Computed values

At the PET-MAD-S 1.6 (machine-learned potential) level, ZnAl2SnN4 in I-42m shows a G_H of 99.93 GPa, an isotropic Young's modulus in the Voigt–Reuss–Hill (VRH) scheme of 252.2 GPa, an elastic modulus C11 of 247.3 GPa, an elastic modulus C12 of 138.5 GPa, an elastic modulus C13 of 139.6 GPa and an elastic modulus C33 of 261.1 GPa.

According to PET-MAD-S 1.6 (machine-learned potential), Si3Sb4 in Fd-3m, No. 227 has a G_H of 13.38 GPa, an isotropic Young's modulus in the Voigt–Reuss–Hill (VRH) scheme of 37.32 GPa, an elastic modulus C11 of 65.82 GPa, an elastic modulus C12 of 55.46 GPa, an elastic modulus C44 of 24.74 GPa and a VRH Poisson's ratio of 0.394.

At the PBEsol level, Hg2Cd4S3Se3 in P3m1, No. 156 shows a G_H of 15.51 GPa, an isotropic Young's modulus in the Voigt–Reuss–Hill (VRH) scheme of 42.58 GPa, an elastic modulus C11 of 78.11 GPa, an elastic modulus C12 of 48.80 GPa, an elastic modulus C13 of 39.70 GPa and an elastic modulus C33 of 87.12 GPa.

At the PBEsol level, SrCaAgBi in F-43m, No. 216 shows a G_H of 21.87 GPa, an isotropic Young's modulus in the Voigt–Reuss–Hill (VRH) scheme of 55.15 GPa, an elastic modulus C11 of 69.79 GPa, an elastic modulus C12 of 22.75 GPa, an elastic modulus C44 of 20.83 GPa and a VRH Poisson's ratio of 0.261.

At the MACE-MPA-0 (machine-learned potential) level, LaHgO6I in P312, No. 149 shows a G_H of 25.63 GPa, an isotropic Young's modulus in the Voigt–Reuss–Hill (VRH) scheme of 70.61 GPa, an elastic modulus C11 of 154.2 GPa, an elastic modulus C12 of 111.9 GPa, an elastic modulus C13 of 65.10 GPa and an elastic modulus C33 of 108.5 GPa.

At the PBEsol level, SrMg2P2 in P-3m1, No. 164 shows a G_H of 42.76 GPa, an isotropic Young's modulus in the Voigt–Reuss–Hill (VRH) scheme of 102.8 GPa, an elastic modulus C11 of 115.0 GPa, an elastic modulus C12 of 35.11 GPa and an elastic modulus C13 of 29.55 GPa.

At the PET-OMAD-S (machine-learned potential) level, NaCdP in P4/nmm, No. 129 shows a G_H of 19.43 GPa, an isotropic Young's modulus in the Voigt–Reuss–Hill (VRH) scheme of 50.18 GPa, an elastic modulus C11 of 83.07 GPa, an elastic modulus C12 of 15.19 GPa, an elastic modulus C13 of 23.96 GPa and an elastic modulus C33 of 68.84 GPa.

At the PBEsol level, Ga7P4N3 in R3m, No. 160 shows a G_H of 54.77 GPa, an isotropic Young's modulus in the Voigt–Reuss–Hill (VRH) scheme of 140.1 GPa, an elastic modulus C11 of 175.8 GPa, an elastic modulus C12 of 68.84 GPa, an elastic modulus C13 of 57.46 GPa and an elastic modulus C33 of 234.2 GPa.

At the PET-MAD-S 1.6 (machine-learned potential) level, In3Al3P5Bi in P3m1, No. 156 shows a G_H of 28.79 GPa, an isotropic Young's modulus in the Voigt–Reuss–Hill (VRH) scheme of 75.27 GPa, an elastic modulus C11 of 105.8 GPa, an elastic modulus C12 of 45.41 GPa, an elastic modulus C13 of 40.24 GPa and an elastic modulus C33 of 123.0 GPa.

According to MACE-MPA-0 (machine-learned potential), ZrWVN2 in Cc, No. 9 has a G_H of 81.77 GPa, an isotropic Young's modulus in the Voigt–Reuss–Hill (VRH) scheme of 219.9 GPa, a VRH Poisson's ratio of 0.344, an isotropic aggregate V_P of 5.899 km s⁻¹, an aggregate shear-wave velocity V_S of 2.873 km s⁻¹ and a Θ_D (elastic) of 421.3 K.

According to SevenNet-0 (machine-learned potential), NaIn3Sb2Te2 in P-4m2, No. 115 has a G_H of 10.27 GPa, an isotropic Young's modulus in the Voigt–Reuss–Hill (VRH) scheme of 27.33 GPa, an elastic modulus C11 of 42.73 GPa, an elastic modulus C12 of 15.29 GPa, an elastic modulus C13 of 21.58 GPa and an elastic modulus C33 of 39.36 GPa.

According to PET-OMAD-S (machine-learned potential), Sc2AlN3 in C2/m, No. 12 has a G_H of 159.4 GPa, an isotropic Young's modulus in the Voigt–Reuss–Hill (VRH) scheme of 382.0 GPa, a VRH Poisson's ratio of 0.198, an isotropic aggregate V_P of 9.940 km s⁻¹, an aggregate shear-wave velocity V_S of 6.099 km s⁻¹ and a Θ_D (elastic) of 922.3 K.